DFT results

r2SCAN+U gives rhombohedral ZnBeFe2Si2O8 (space group R3) a volumetric mass density of 3.77 g/cm3 and an energy relative to the most stable decomposition products of 26 meV atom⁻¹.
r²SCAN predicts that IrOs2O6 (space group P42/mnm) has a volumetric mass density of 11.58 g/cm3, an energy relative to the most stable decomposition products of 0 meV atom⁻¹, a cohesive energy of 5.49 eV atom⁻¹ and a DOS at EF of 0.36 per eV per atom.
rev-vdW-DF2 gives orthorhombic BeH2 (space group Cmce) a volumetric mass density of 0.96 g/cm3 and an energy relative to the most stable decomposition products of 122 meV atom⁻¹. As measured, BeH2 (amorphous) has a density of 0.65 g/cm³ (298 K).
r2SCAN+U predicts that rhombohedral WMoO6 (space group R3) has a volumetric mass density of 5.81 g/cm3 and an energy relative to the most stable decomposition products of 19 meV atom⁻¹.
r2SCAN+U predicts that orthorhombic AlWO4 (space group Pmn21) has a volumetric mass density of 7.00 g/cm3 and an energy relative to the most stable decomposition products of 123 meV atom⁻¹. As measured, AlWO4 (C2/m) has a density of 7.69 g/cm³ (single crystal).
HSE predicts that tetragonal LiCu5V2S8 (space group P-42m) has a volumetric mass density of 3.35 g/cm3 and an energy relative to the most stable decomposition products of 7 meV atom⁻¹.
r2SCAN+rVV10 predicts that tetragonal MgAl38SiSb40 (space group P-42m) has a volumetric mass density of 4.22 g/cm3, a cohesive energy of 3.47 eV atom⁻¹ and a DOS at EF of 0.109 per eV per atom.
r2SCAN+U predicts that CdNiPtO4 (space group P4122) has a volumetric mass density of 8.43 g/cm3 and an energy relative to the most stable decomposition products of -11 meV atom⁻¹.
GGA-PBEsol gives orthorhombic Ti2NiAl4Si (space group Pmmm) a volumetric mass density of 4.25 g/cm3, an energy relative to the most stable decomposition products of 98 meV atom⁻¹ and a DOS at EF of 0.39 per eV per atom.
r2SCAN+rVV10 predicts that Ca2LuSnN (space group P4/mmm) has a volumetric mass density of 5.96 g/cm3, an energy relative to the most stable decomposition products of 147 meV atom⁻¹, a cohesive energy of 4.64 eV atom⁻¹ and a DOS at EF of 0.04 per eV per atom.
r2SCAN+rVV10 predicts that BeSc2S4 (space group Fd-3m) has a volumetric mass density of 2.86 g/cm3, an energy relative to the most stable decomposition products of 72 meV atom⁻¹ and a cohesive energy of 5.38 eV atom⁻¹.
r2SCAN+rVV10 predicts that trigonal Bi2GaAsTe6 (space group P3m1) has a volumetric mass density of 6.76 g/cm3, an energy relative to the most stable decomposition products of 51 meV atom⁻¹ and a cohesive energy of 2.81 eV atom⁻¹.
r²SCAN predicts that monoclinic Ca2AgI5 (space group C2/m) has a volumetric mass density of 4.21 g/cm3, an energy relative to the most stable decomposition products of 13 meV atom⁻¹ and a cohesive energy of 3.13 eV atom⁻¹.
r2SCAN+U gives rhombohedral Fe3RhO6 (space group R3) a volumetric mass density of 5.91 g/cm3 and an energy relative to the most stable decomposition products of 20 meV atom⁻¹.
r2SCAN+rVV10 predicts that Th4GeTeSe2 (space group P4/mmm) has a volumetric mass density of 9.57 g/cm3, an energy relative to the most stable decomposition products of 75 meV atom⁻¹, a cohesive energy of 6.06 eV atom⁻¹ and a DOS at EF of 0.68 per eV per atom.
r2SCAN+U predicts that monoclinic Li4MoO5 (space group C2/c) has a volumetric mass density of 3.35 g/cm3 and an energy relative to the most stable decomposition products of -77 meV atom⁻¹.
r²SCAN predicts that KBaSr2Ca4Nb8O24 (space group Pmmm) has a volumetric mass density of 5.34 g/cm3, an energy relative to the most stable decomposition products of 45 meV atom⁻¹, a cohesive energy of 6.40 eV atom⁻¹ and a DOS at EF of 0.26 per eV per atom.
r2SCAN+U predicts that orthorhombic LiCoSiO4 (space group Imma) has a volumetric mass density of 4.36 g/cm3 and an energy relative to the most stable decomposition products of 20 meV atom⁻¹.
r²SCAN gives Li2Ca6Sc4O11 (space group Pmmm) a volumetric mass density of 3.46 g/cm3, an energy relative to the most stable decomposition products of 118 meV atom⁻¹, a cohesive energy of 5.71 eV atom⁻¹ and a DOS at EF of 0.15 per eV per atom.
r2SCAN+rVV10 gives rhombohedral MgAl3(NO2)F12 (space group R-3m) a volumetric mass density of 2.63 g/cm3, an energy relative to the most stable decomposition products of 17 meV atom⁻¹ and a cohesive energy of 4.97 eV atom⁻¹.
r²SCAN gives tetragonal ZrVGe (space group I4/mmm) a volumetric mass density of 6.94 g/cm3, an energy relative to the most stable decomposition products of -87 meV atom⁻¹, a cohesive energy of 5.50 eV atom⁻¹ and a DOS at EF of 0.34 per eV per atom.
r2SCAN+rVV10 gives tetragonal MgIn2SiP4 (space group I-4) a volumetric mass density of 3.67 g/cm3, an energy relative to the most stable decomposition products of 19 meV atom⁻¹ and a cohesive energy of 3.68 eV atom⁻¹.
r2SCAN+rVV10 gives trigonal GeSiB23As23 (space group P3m1) a volumetric mass density of 5.16 g/cm3, an energy relative to the most stable decomposition products of 49 meV atom⁻¹ and a cohesive energy of 4.75 eV atom⁻¹.
r2SCAN+rVV10 predicts that triclinic Tl5VO5 (space group P1) (NM calculation) has a volumetric mass density of 8.60 g/cm3 and a cohesive energy of 4.21 eV atom⁻¹.
GGA-PBEsol gives tetragonal ScTi2Os3 (space group P4/mmm) a volumetric mass density of 13.21 g/cm3, an energy relative to the most stable decomposition products of 6 meV atom⁻¹ and a DOS at EF of 0.39 per eV per atom.
r²SCAN gives trigonal Sc5B4N3 (space group P-3m1) a volumetric mass density of 4.00 g/cm3, an energy relative to the most stable decomposition products of 18 meV atom⁻¹, a cohesive energy of 6.46 eV atom⁻¹ and a DOS at EF of 0.17 per eV per atom.
r²SCAN gives rutile SnO2 (space group P42/mnm) a volumetric mass density of 6.90 g/cm3, an energy relative to the most stable decomposition products of -514 meV atom⁻¹ and a cohesive energy of 4.85 eV atom⁻¹. Experimentally, it has a density of 7 g/cm³ (288 to 298 K) and a cohesive energy of 4.7372 eV per atom (tetragonal, 0 K).
r2SCAN+U predicts that orthorhombic MoO3 (space group Ama2) has a volumetric mass density of 3.76 g/cm3. When MoO3 (Pnma) is measured, the density is 4.7 g/cm³ (given as relative density).
r²SCAN gives Hf5N2 (space group C2/c) a volumetric mass density of 13.26 g/cm3, an energy relative to the most stable decomposition products of 24 meV atom⁻¹, a cohesive energy of 7.07 eV atom⁻¹ and a DOS at EF of 0.56 per eV per atom.
r²SCAN gives Ag4PbP12 (space group P21/c) a volumetric mass density of 4.82 g/cm3, an energy relative to the most stable decomposition products of 33 meV atom⁻¹ and a cohesive energy of 3.27 eV atom⁻¹.
r²SCAN predicts that triclinic Ba3NbO6 (space group P1) has a volumetric mass density of 5.70 g/cm3, an energy relative to the most stable decomposition products of 93 meV atom⁻¹ and a cohesive energy of 5.82 eV atom⁻¹.
r²SCAN gives monoclinic CaYHf2N4 (space group P2/m) a volumetric mass density of 8.76 g/cm3, an energy relative to the most stable decomposition products of -10 meV atom⁻¹ and a DOS at EF of 0.14 per eV per atom.